At the HSE06 on r²SCAN geometries level, a Zn atom (bonded to 4 O; 3.24 Å from the defect) at interstitial H (charge -1; as a hydroxyl; nearest metals Zn at 2.5 Å, Ga at 2.6 Å, Zn at 2.6 Å, Ga at 2.8 Å and In at 2.8 Å) in InGaZnO₄ quenched into the amorphous state at 270 K ps⁻¹ (remark: such values missed their lab check; a learned potential made the glass; it may ionize in a larger cell; metals trap two of the electrons, and in HSE06 such forms are almost never as stable as charge +1) shows a quadrupole coupling C_Q of ⁶⁷Zn of -30.1 MHz.
According to r2SCAN meta-GGA, a Zn atom (bonded to 4 O; 3.39 Å from the defect) at an O vacancy holding two H (charge +2; as one H on metal and a hydroxyl; the missing O was bonded to 2 In and 1 Ga; nearest metals In at 2.1 Å, In at 2.4 Å, Ga at 2.4 Å, Ga at 3.2 Å and Zn at 3.5 Å) in non-crystalline In–Ga–Zn oxide with [In]:[Ga]:[Zn] = 3:1:2 (remark: such values missed their lab check; a learned potential made the glass; the sign means little, as η is near 1) has a quadrupole coupling C_Q of ⁶⁷Zn of -26.9 MHz and a field-gradient asymmetry η of 0.90.
According to r2SCAN meta-GGA, a Zn atom (with a share of the trapped electrons; neighbours O at 1.89, 1.98 and 2.27 Å; nearest metal Ga at 2.33 Å; 1.76 Å from the defect) at an O vacancy holding one H (charge -1; as H on metal; the missing O was bonded to 2 In and 1 Zn; nearest metals Ga at 1.1 Å, Zn at 1.8 Å, Zn at 2.0 Å, In at 3.3 Å and Zn at 3.4 Å) in non-crystalline In–Ga–Zn oxide with [In]:[Ga]:[Zn] = 3:1:1 (remark: such values missed their lab check; a learned potential made the glass; it may ionize in a larger cell; metals trap two of the electrons, and in HSE06 such forms are almost never as stable as charge +1) has a quadrupole coupling C_Q of ⁶⁷Zn of 35.4 MHz and a field-gradient asymmetry η of 0.75.
At the HSE06 on r²SCAN geometries level, a Zn atom (bonded to 4 O; 3.97 Å from the defect) at an O vacancy (charge 0; the missing O was bonded to 1 In, 1 Ga and 1 Zn; nearest metals Ga at 1.6 Å, Zn at 1.6 Å, In at 2.0 Å, In at 3.5 Å and Ga at 3.6 Å) in amorphous In-Ga-Zn oxide (In:Ga:Zn = 2:1:2) (remark: such values missed their lab check; a learned potential made the glass) shows a quadrupole coupling C_Q of ⁶⁷Zn of 15.6 MHz.
At the HSE06 on r²SCAN geometries level, a Zn atom (bonded to 4 O; 3.18 Å from the defect) at interstitial H (charge -1; as H on metal; nearest metals Zn at 1.6 Å, Zn at 1.9 Å, In at 2.7 Å, Zn at 2.9 Å and Zn at 2.9 Å) in amorphous oxide of In and Zn in the atomic ratio 1:3 (remark: such values missed their lab check; a learned potential made the glass; usually not the lowest form at this charge; includes a lasting rearrangement of the glass) shows a quadrupole coupling C_Q of ⁶⁷Zn of 20.3 MHz.
According to r2SCAN meta-GGA, a Zn atom (bonded to 4 O; 3.91 Å from the defect) at an O vacancy (charge 0; the missing O was bonded to 3 In; nearest metals In at 1.5 Å, In at 1.9 Å, In at 2.6 Å, In at 3.0 Å and In at 3.5 Å) in non-crystalline In–Ga–Zn oxide with [In]:[Ga]:[Zn] = 10:1:1 (remark: such values missed their lab check; a learned potential made the glass) has a quadrupole coupling C_Q of ⁶⁷Zn of 19.4 MHz and a field-gradient asymmetry η of 0.21.
According to HSE06 on r²SCAN geometries, a Zn atom (bonded to 4 O; 2.20 Å from the defect) at an O vacancy holding one H (charge +1; as H on metal; the missing O was bonded to 1 In and 4 Zn; nearest metals Zn at 1.8 Å, Zn at 2.2 Å, In at 2.2 Å, Zn at 2.6 Å and Zn at 2.7 Å) in amorphous In-Zn oxide (In:Zn = 1:5) (remark: such values missed their lab check; a learned potential made the glass) has a quadrupole coupling C_Q of ⁶⁷Zn of 19.0 MHz.
According to HSE06 on r²SCAN geometries, a Zn atom (bonded to 4 O; 3.75 Å from the defect) at an O vacancy holding one H (charge +1; as H on metal; the missing O was bonded to 1 In, 1 Ga and 2 Zn; nearest metals Zn at 1.9 Å, In at 2.0 Å, Ga at 2.9 Å, Zn at 3.5 Å and Zn at 3.6 Å) in amorphous In-Ga-Zn oxide (In:Ga:Zn = 5:1:6) (remark: such values missed their lab check; a learned potential made the glass; includes a lasting rearrangement of the glass) has a quadrupole coupling C_Q of ⁶⁷Zn of 18.8 MHz.